Simulation summary

Compound, Symmetry, Method, Incompressibility [GPa]
B2 Cu2 O6 Zn1, No. 14, r2SCAN+U, 87
Ga2 In1 Te3, No. 12, r2SCAN+rVV10, 22
In3 Se2 Te2, No. 12, DFT (PBEsol), 43
Mg2VRh5B2, P4/mbm, DFT (PBEsol), 214
Ba3Lu2O6, I4/mmm, DFT (PBEsol), 97
HfZr4O, C2/c, r2SCAN meta-GGA, 124
N1 Zr2, No. 162, r2SCAN meta-GGA, 178
Mg1 Sc2 Th1, No. 123, r2SCAN meta-GGA, 50
cadmium manganite, No. 141, r2SCAN meta-GGA, 130
Ge1 Mn1 Tm1, No. 62, r2SCAN meta-GGA, 87
Ag5 B3, No. 140, r2SCAN meta-GGA, 123
Ga1 O3 Sc1, No. 12, r2SCAN meta-GGA, 161